Calculated properties

We ran r2SCAN on r2SCAN+rVV10 geometries on a surface O atom (bonded to 2 Hf, and to Hf of the adsorbate; 0.1 Å above the adsorbate-free surface's top heavy atom) beside intact adsorbed Hf(NEtMe)4 on pristine (-111) facet of m-HfO2 (θ = 0.76 nm⁻²) and found that its ground-state q_Bader(O) is -1.31 e and its final-state partial charge on O from Bader analysis, including the charge of the core hole is -0.80 e.

We ran r2SCAN with semicore states on a Zn atom (bonded to 4 O at 1.88 to 2.04 Å) in a-In–Ga–Zn–O with cation ratio In:Ga:Zn = 1:1:4 (pristine structure from quench run 4) (remark: such values missed their lab check; a learned potential made the glass) and found that its C_Q(⁶⁷Zn) is 24.7 MHz.

When AlH2I adsorbed on Al-terminated γ-TiAl(110) is calculated with r2SCAN+rVV10//rev-vdW-DF2 (remark: the same calculation in rev-vdW-DF2 missed its lab check on binding energies; a bond is so stretched that an adsorbate may be little more than its pieces; the slab's lower magnetic state isn't used), the ΔG_ads (harmonic approximation, 200 °C, 10 Pa) is -1.14 eV, the ΔG_ads (harmonic approximation, 300 °C, 10 Pa) is -0.87 eV and the ΔG_ads (harmonic approximation, 400 °C, 10 Pa) is -0.61 eV.

We ran scalar-relativistic CCSD(T) on the boron–nitrogen neutral-atom pair in isolation (lowest electronic state found, relative to the separated-atom limit) (remark: not checked against measurements) and found that its interaction potential at an internuclear distance of 0.3 Å is 377.6 eV, its interaction potential at an internuclear distance of 0.35 Å is 263.6 eV, its interaction potential at an internuclear distance of 0.4 Å is 191.8 eV, its interaction potential at an internuclear distance of 0.45 Å is 144.5 eV, its interaction potential at an internuclear distance of 0.5 Å is 111.6 eV and its interaction potential at an internuclear distance of 0.6 Å is 67.26 eV.

We ran r2SCAN+rVV10 on the reaction Si-O + HF → Si-F + H-O of one molecule with one Si-O bond in non-crystalline Si4O5N2 (initial state with the molecule adjacent, one site selected for a low TS, site geometry: d(Si–O) = 1.64 Å, ∠Si–O–Si = 125°, neighbors: 3 O + 1 N (attacked Si), 2 Si (leaving O)) (remark: a learned potential made the glass) and found that its Bader charge on the attacked Si atom is 3.24 e, its q_Bader(leaving O) is -1.62 e, its QTAIM charge of the molecule's F atom is -0.81 e and its Bader effective charge of the H atom that undergoes transfer is 0.74 e.

When an O atom (bonded to 1 In, 1 Ga and 2 Zn; to 1 In, 1 Ga and 1 Zn without the defect; 2.50 Å from the defect) at interstitial H (charge -1; as H on metal; nearest metals Zn at 1.7 Å, In at 1.8 Å, Ga at 2.5 Å, Zn at 3.3 Å and Zn at 3.3 Å) in amorphous InGaZnO4 (cooled at 270 K/ps) is calculated with LAK on r2SCAN geometries (remark: such values missed their lab check; a learned potential made the glass; usually not the lowest form at this charge), the ¹⁷O quadrupolar coupling constant C_Q is 4.09 MHz.

When a substitutional Bi impurity at the Al site in alpha-aluminum(III) oxide is calculated with G0W0 from r2SCAN + r2SCAN relaxation energies (remark: spin-orbit coupling matters here, and is left out; the host's gap may be too narrow; not converged with the cell's size; not checked against measurements), the ε(2+/+) − E_v is 2.95 eV, the ε(+/0) − E_v is 3.35 eV, the ε(0/-) − E_v is 7.94 eV and the ε(-/2-) − E_v is 8.07 eV.

When the chromium–indium neutral-atom pair in isolation (lowest electronic state found, relative to the separated-atom limit) is calculated with scalar-relativistic ωB97M-V (remark: not checked against measurements), the interaction potential at an internuclear distance of 1.2 Å is 68.91 eV, the interaction potential at an internuclear distance of 1.3 Å is 46.09 eV, the interaction potential at an internuclear distance of 1.4 Å is 30.76 eV, the interaction potential at an internuclear distance of 1.5 Å is 20.59 eV, the interaction potential at an internuclear distance of 1.6 Å is 13.83 eV and the interaction potential at an internuclear distance of 1.8 Å is 6.021 eV.

We ran HSE06-D3(BJ)//r2SCAN+rVV10 on the reaction Si-H* + MoO2Cl2 → Si-MoO2Cl* + HCl (ligand exchange on a hydrogen-ended surface) on Si(111) terminated by one H atom per outermost Si atom (cell cross-section 1.15 nm² parallel to the surface) (remark: not checked against measurements) and found that its barrier height referenced to the adsorbed state is 1.39 eV, its relative energy of the transition state (zero = separated reactants) is 0.90 eV, its reverse barrier from the adsorbed products is 0.87 eV and its ΔE‡_overall, largest rise from any state to a subsequent one, desorption step included is 1.39 eV.

When the reaction RhCp(CO)2(g) + 23/12 O2(g) → Rh(s) + 2/3 CpH(g) + 5/3 CO2(g) + 2 CO(g) + 1/2 H2O(g) is calculated with CCSD(T) with measured sublimation enthalpies, the ΔH_r at 298 K is -7.84 eV.

We ran r2SCAN+rVV10 on a slab model of the tetragonal Hf0.5Zr0.5O2 (112) surface (P42/nmc, free-standing, 8 cation layers) (indexed using lattice parameters 3.6, 3.6 and 5.2 Å, alternating planes of hafnium and zirconium, uptake of 4 H2O per 37 Å² cell on each face) (remark: not checked against measurements; it may have no barrier to the lower form; only metastable) and found that its avg. bond length of surface O (CN = 3) is 2.09 Å, its mean Bader charge q_B of μ_3-O at the surface is -1.29 e, its average bond length d_avg between surface OH and its 1 coordinating cation is 2.17 Å, its average Bader charge on surface OH species coordinated to 1 metal atom is -0.69 e, its mean bond distance from surface OH to its 3 neighbouring cations is 2.36 Å and its mean QTAIM charge of surface OH with 3 nearest-neighbour cations is -0.71 e.

When P4 Zn1 (space group P4_12_12, No. 92) is calculated with rev-vdW-DF2 (remark: on a k-mesh that can miss the band edges), the calculated energy band gap is 0.9 eV.

When the gas-phase reaction SbH2F → SbH + HF is calculated with CCSD(T)//PBE0-D3(BJ) (remark: not checked against measurements; the products need a change of spin), the ΔH^‡(298 K), single step is 223.2 kJ mol⁻¹.

We ran harmonic transition-state theory on rev-vdW-DF2 on SiH3F* dissociation to SiH2F* + H* on the CoSi(100) surface exposing both Co and Si (remark: this method missed its lab check on barriers; it probably has a faster way to split) and found that its log10 of the forward rate constant in s⁻¹ at 200 °C is 11.7, its log10 of the forward rate constant in s⁻¹ at 300 °C is 11.9, its log10 of the forward rate constant in s⁻¹ at 400 °C is 12.0, its log10 k_b (s⁻¹ per site, unit coverages) at 300 °C is 9.1 and its log₁₀ of the surface reaction probability per collision from the gas phase at 300 °C is 0.0.

When Ca2 Ge2 Ni3 (space group Pmma, No. 51) (structure optimized with r2SCAN, axes chosen so that a > c > b) is calculated with HSE06, the ⟨v_F⟩ is 4.46 ×10⁵ m/s.

We ran harmonic transition-state theory on RPBE//rev-vdW-DF2 on the reaction CNH* → NH* + C* on Ni/Si-terminated NiSi(010) (axes b < a < c) and found that its log10 of the forward rate constant in s⁻¹ at 200 °C is 0.8, its log10 of the forward rate constant in s⁻¹ at 300 °C is 3.0, its log10 of the forward rate constant in s⁻¹ at 400 °C is 4.5 and its log10 k_b (s⁻¹ per site, unit coverages) at 300 °C is -2.8.

When an H atom (neighbours Ga at 1.57 Å (which has 3 O); nearest O at 2.26 and 2.42 Å) at an O vacancy holding one H (charge 0; as H on metal; the missing O was bonded to 2 Ga and 1 Zn; nearest metals Ga at 1.7 Å, Ga at 1.8 Å, Zn at 2.4 Å, Ga at 2.9 Å and Ga at 3.1 Å) in amorphous gallium-zinc oxide (5:1 Ga:Zn) is calculated with r2SCAN (remark: a learned potential made the glass; this form is never the stable one in HSE06), the spin-up minus spin-down s-electron count in the atomic PAW sphere is 0.001 electrons.

When the vanadium–gold neutral-atom pair in isolation (energies in the center-of-mass system, classical scattering by the repulsive branch of the lowest state identified) is calculated with scalar-relativistic r2SCAN (remark: not checked against measurements), the momentum-transfer cross section at 100 eV is 4.32 Å², the momentum-transfer cross section at 300 eV is 2.77 Å², the momentum-transfer cross section at 1000 eV is 1.58 Å² and the momentum-transfer cross section at 3000 eV is 0.857 Å².

When the reaction OH* + PhPO3H2 → C6H6O3P* + H2O (PhPO3H2 = phenylphosphonic acid) on amorphous SiO2 with 4.1 OH per nm² (1.45 nm² cell) is calculated with r2SCAN+rVV10 (remark: one patch of a glass that a learned potential made; the slab has a lower form), the interatomic distance across the newly formed Si–O bond in the relaxed product is 1.62 Å.

We ran one-shot HSE06 on r2SCAN+rVV10 orbitals and geometries on a slab model of the orthorhombic Pca21 ZrO2 (111) surface (free-standing, 5 cation layers) (polarization along c, per 46 Å² cell: 4 H2O on each side, 1 H⁺ removed from the positive side and added to the negative side) (remark: not checked against measurements; some molecules are loosely bound and turn easily; sensitive to the arrangement of H) and found that its change in ionization potential relative to the bare film (from the bulk VBM, averaged over both surfaces) is -1.61 eV.

We ran HSE06 on F adsorbed on free-standing monolayer 1T-ZrS2 (remark: depends on the cell's size; the defect holds the carrier little better than the perfect sheet does; the same atoms are lower as another defect; such values missed their lab check) and found that its ε(2+/+) − E_v is -0.45 eV, its E_c − ε(2+/+) is 2.50 eV and its vacuum-aligned ε(+2/+1) is -7.56 eV.

When one Ni atom on free-standing monolayer 1H-MoSe2 with a vacancy of one Mo and all its six Se neighbours (where it lands, in a periodic sheet of 74 atoms) is calculated with r2SCAN+rVV10, the E_HOMO vs. vacuum level on the side with the atom is -5.28 eV and the E_LUMO − E_vac (atom side) is -4.93 eV.

When the TaOF⁺ + F + 2e⁻ channel in electron ionization of gaseous TaOF2 is calculated with r2SCAN-D4//ωB97X-D3(BJ) (remark: not checked against measurements), the thermochemical threshold at 0 K is 14.90 eV.

We ran optB88-vdW//r2SCAN+rVV10 on bis(ethylcyclopentadienyl)ruthenium adsorbed on a full inhibitor layer of (dimethylamino)trimethylsilane (bound by SiMe3(NMe2) + H* → SiC3H9* + C2H7N; 3.9 per nm²), less one molecule per cell, on a-Ta2O5 with a surface OH coverage of 4.7 per nm² (cell footprint 1.27 nm²) (remark: not checked against measurements; crowded by its periodic images; one patch of a glass that a learned potential made; the slab has a lower form) and found that its adsorption energy for molecular (undissociated) adsorption, negative if favourable is -1.00 eV.

We ran rev-vdW-DF2//r2SCAN+rVV10 on the reaction O-H* + MoOF4 → O-MoF4(OH)* on Cu2O(100) with 5.6 bridging OH per nm² (a model of copper's native oxide) (1.43 nm² cell) (remark: r2SCAN+rVV10 missed its lab check on barriers) and found that its ΔE_TS (vs. separated reactants) is -0.15 eV.

We ran r2SCAN-D4/SMD//B3LYP-D4 on the aqueous cleavage of the Si-O bond of Si(OH)2-O in the ring Si(OH)2O(SiH2O)4 (a cluster model of SiO2) by F⁻ (1 M etchant, 3 more waters treated explicitly, associative channel) (remark: this method missed its lab check; the change with temperature is unreliable) and found that its log10 of the per-bond transition state theory rate in s⁻¹ at 80 °C in 1 M etchant is 4.2.

We ran RPBE//rev-vdW-DF2 on the reaction Ru(chd)* → Ru(cyclo[CH2CHCHCHCHCH])* + H* on Ru(10-11) (chd: 1,3-cyclohexadiene) (remark: the barrier may be too low, as DFT didn't follow the whole path) and found that its activation barrier relative to the adsorbed reactant is 0.26 eV.

We ran harmonic transition-state theory on r2SCAN+rVV10//rev-vdW-DF2 on the CCHO* + O* → CCO* + OH* step on the (211) surface of Ir (remark: the same calculation in rev-vdW-DF2 missed its lab check on barriers) and found that its 200 °C forward rate constant per site at unit coverages, log10(k/s⁻¹) is -4.5, its 300 °C forward rate constant per site at unit coverages, log10(k/s⁻¹) is -1.3, its 400 °C forward rate constant per site at unit coverages, log10(k/s⁻¹) is 0.9 and its log10 k_b (s⁻¹ per site, unit coverages) at 300 °C is -1.5.

We ran a collision-limit estimate on PBE0-D3(BJ) on the gas-phase reaction PEt → P + Et (remark: not checked against measurements) and found that its log10 of an upper bound on the high-pressure rate constant in s⁻¹ at 200 °C is -12.1, its log10 of an upper bound on the high-pressure rate constant in s⁻¹ at 300 °C is -7.1 and its log10 of an upper bound on the high-pressure rate constant in s⁻¹ at 400 °C is -3.5.

We ran rev-vdW-DF2 on an ordered monolayer of the thiol C6H6S (R-SH → RS* + ½ H2, R = phenyl) on bare Ta(110) (remark: not checked against measurements; a small difference, which magnifies errors; at one density or more, a packing with broken molecules is lower, so the layer may not last) and found that its ΔE_rxn per additional molecule for a coverage change from 3.72 to 4.35 nm⁻² (exothermic if negative) is -2.4 eV.

We ran ωB97M-V//ωB97X-D3(BJ) on the gas-phase dissociative ionization e⁻ + IrCp(C2H4)2 → IrCp(C2H4) + C2H4⁺ + 2 e⁻ (remark: not checked against measurements) and found that its thermochemical threshold at 0 K is 12.35 eV.

We ran scalar-relativistic MP2 on the yttrium–platinum neutral-atom pair in isolation (lowest electronic state found, head-on collision, vs. center-of-mass energy) (remark: not checked against measurements; lacks spin-orbit coupling, which matters here) and found that its distance of closest approach r_0 at E = 1 eV is 1.722 Å, its distance of closest approach r_0 at E = 3 eV is 1.679 Å, its distance of closest approach r_0 at E = 10 eV is 1.572 Å, its distance of closest approach r_0 at E = 30 eV is 1.407 Å and its distance of closest approach r_0 at E = 100 eV is 1.176 Å.